Computed values

Q: What does PBEsol give for a freestanding sheet of Se₄SnTi?
A: The E_vac − EF is 5.85 eV.

Q: What does PBEsol give for a (010)-oriented surface of GeSi₅W₃ [Fmm2, no. 42] (20.7 Å thick film)?
A: The E_vac − EF is 4.31 eV.

Q: What does PET-OMat-S (machine-learned potential) give for a (001)-oriented surface of AgAl₅ [P2/m, no. 10] (20.8 Å thick film)?
A: The γ_surf is 0.73 J/m^2.

Q: What does PBE give for N₃NbTiZr [I4mm, no. 107]?
A: The D(E) averaged from about 0.4 eV below to about 0.4 eV above EF is 0.407 states/eV per atom.